When Au$_2$ZnGa$_3$ (space group P4/nmm) is calculated with r2SCAN meta-GGA, the magnetic moment per atom is 0.00 μB per atom.
When MnFe$_7$B$_4$ (space group Amm2) is calculated with r2SCAN meta-GGA, the magnetic moment per atom is 1.59 μB per atom.